First-principles data

formula  case  theory  remark  result
the aqueous cleavage of the Si-H bond of Si(CH3)3-H (a cluster model of hydrogen-rich SiC or SiCO) by HF2⁻  3 further explicit waters, etchant at 1 mol/L, direct path with no adduct  ωB97M-V/SMD//B3LYP-D4  this method missed its lab check  Gibbs energy barrier at 25 °C (largest rise from the reactants or any minimum reached first) 96.2 kJ/mol; log10 of the Eyring rate per bond in s⁻¹ (25 °C, 1 mol/L of etchant) -4.1; log10 of the second-order Eyring rate constant per bond in L mol⁻¹ s⁻¹ (25 °C, dilute limit) -4.1
aqueous oxidation of the Si-P bond of SiH2(OH)-PH2 (a cluster model of phosphorus-doped silicon) by peracetic acid with HF  3 further explicit waters, etchant at 1 mol/L, its parts already together, multistep oxidation  ωB97M-V/C-PCM//B3LYP-D4  this method missed its lab check; a lower path may exist  Gibbs energy barrier at 25 °C (largest rise from the reactants or any minimum reached first) 95.8 kJ/mol; log10 of the Eyring rate per bond in s⁻¹ (25 °C, 1 mol/L of preassociated etchant) -4.0
the aqueous cleavage of the B-O bond of B(OH)2-OSi(OH)3 (a cluster model of borosilicate glass) by H3PO4  1 further explicit water, etchant at 1 mol/L, associative path  PBE0-D3(BJ)/SMD//B3LYP-D4  this method missed its lab check  Gibbs energy barrier at 25 °C (largest rise from the reactants or any minimum reached first) 43.8 kJ/mol; log10 of the Eyring rate per bond in s⁻¹ (25 °C, 1 mol/L of etchant) 5.1
the aqueous cleavage of the Si-H bond of Si-H on the dimer of a nine-atom cage cut from Si(100) and capped with H (a cluster model of silicon) by NH2O⁻  3 further explicit waters, etchant at 1 mol/L, an alternative to the lowest path found, associative path  ωB97M-V/C-PCM//B3LYP-D4  this method missed its lab check  Gibbs energy barrier at 25 °C (largest rise from the reactants or any minimum reached first) 70.0 kJ/mol
acid hydrolysis of the Zr–O bond in the ZrO2 cluster model Zr(OH)F2-OZr(OH)3 by aqueous H3O⁺  3 further explicit waters, etchant at 1 mol/L, hydrolysis  PBE0-D3(BJ)/SMD//B3LYP-D4  this method missed its lab check; the metal has fewer neighbors than in many solids, so may react far more easily than its film; the metal may hold too few waters; ωB97M-V's barriers on metals are below measured ones; forms with a further bridge, which can be much lower, were left out  Gibbs energy barrier at 25 °C (largest rise from the reactants or any minimum reached first) 50.3 kJ/mol; log10 of the Eyring rate per bond in s⁻¹ (25 °C, 1 mol/L of etchant) 4.0
Zn-O bond cleavage in Zn(OH)(H2O)2-OSn(OH)3 (a cluster model for In, Ga, Zn or Sn oxides such as IGZO or ITO) by aqueous HF  3 further explicit waters, etchant at 1 mol/L, a path on which the metal first binds the new group  r2SCAN-D4/SMD//B3LYP-D4  this method missed its lab check; the metal has fewer neighbors than in many solids, so may react far more easily than its film; the metal may hold too few waters; ωB97M-V's barriers on metals are below measured ones; forms with a further bridge, which can be much lower, were left out  Gibbs energy barrier at 25 °C (largest rise from the reactants or any minimum reached first) 39.8 kJ/mol; log10 of the Eyring rate per bond in s⁻¹ (25 °C, 1 mol/L of etchant) 5.8
aqueous cleavage of the Si-O bond of Si(OH)2-O in the ring Si(OH)2O(SiH2O)2 (a cluster model of strained SiO2) by OH⁻ with N(CH3)4⁺  3 further explicit waters, etchant at 1 mol/L, its parts already together, associative path  ωB97M-V/C-PCM//B3LYP-D4  this method missed its lab check  Gibbs energy barrier at 25 °C (largest rise from the reactants or any minimum reached first) 57.6 kJ/mol; log10 of the Eyring rate per bond in s⁻¹ (25 °C, 1 mol/L of preassociated etchant) 2.7
cleavage of the Si–O bond in Si(CH3)2(OH)-OSi(OH)3, a molecular model of low-k organosilicate glass, by the H2F3⁻ ion in water  3 further explicit waters, etchant at 1 mol/L, associative path  ωB97M-V/SMD//B3LYP-D4  this method missed its lab check  Gibbs energy barrier at 25 °C (largest rise from the reactants or any minimum reached first) 65.1 kJ/mol; log10 of the Eyring rate per bond in s⁻¹ (25 °C, 1 mol/L of etchant) 1.4; log10 of the second-order Eyring rate constant per bond in L mol⁻¹ s⁻¹ (25 °C, dilute limit) 1.8